Computed values

## C20H28NiS6 in P-1
r²SCAN+rVV10 results
me* (10° from a*): 1.1 m_e
conduction-band effective mass at 2° to the b direction: 6.8 m_e

## C6H6NO5P in Fdd2
r²SCAN+rVV10 results
computed VBM–CBM gap: 3.55 eV

## MgRh2Zn in P4/mmm
r2SCAN meta-GGA results
real dielectric function ε1(633 nm): -3.4
imaginary relative permittivity (2nk) at 633 nm: 9.5

## AcNpN3 in R-3c
r2SCAN meta-GGA results
net magnetic moment μ: 0.00 μ_B/atom

## PdSnAs2 in C2/m
r2SCAN meta-GGA results
n(As 4s) per atom summed over filled states: 1.7
centroid of the occupied As 4s PDOS (EF = 0): -10.81 eV
n(As 4p) per atom summed over filled states: 3.3
centroid of the occupied As 4p PDOS (EF = 0): -3.49 eV

## MnHf(SO4)3 in R3c, no. 161
r²SCAN+U results
density-of-states mass of conduction electrons: 7.0 m_e
effective DOS Nc (T = 300 K): 4.7e+20 cm⁻³
energy separation to the next conduction band of the same spin: 0.00 eV
valence band DOS mass: 28 m_e
VB effective density of states at 300 K: 3.8e+21 cm⁻³
spacing between the uppermost valence band and the next one of like spin: 0.00 eV

## Ba-Pd compound Ba2Pd in P6_3mc, no. 186
r²SCAN+rVV10 results
unscreened Drude plasma frequency ħω_p: 2.14 eV
minimum unscreened ħω_p over polarizations: 2.09 eV
lowest volume plasmon energy Ep: 6.11 eV
Q_LSP (−ε′/ε″) at 633 nm: 0.09
solar energy absorption of an opaque layer: 52 %
fraction of daylight transmitted by a 10-nm-thick film: 46 %

## lanthanum nickel aluminum germanide La2Ni3AlGe4 in P-4m2, no. 115
r2SCAN meta-GGA results
density of electronic states at εF: 0.42 per eV per atom